At the DFT-PBEsol level, mercury(II) selenide (HgSe) in #154 (under uniaxial strain of +0.8% in the [1-100] direction) shows a calculated smallest direct gap of 0.629 eV. As measured, unstrained HgSe (F-43m) has a band gap of 0.0 eV (zero-gap material). According to HSE06+D3, C6H2B2Cl2O4 in #2 (pressure: 2 GPa) has a calculated band gap of 4.3 eV. At the DFT-PBEsol level, Al2Co5Ti3 in #123 shows a density of states within about 0.2 eV of the Fermi level of 0.755 states/eV per atom, a spin polarisation near the Fermi level of 12.46 % and a largest spin moment on one atom of 0.932 μB. According to DFT (r2SCAN), NaFeP in P4/nmm has a calculated band gap of 0.0 eV.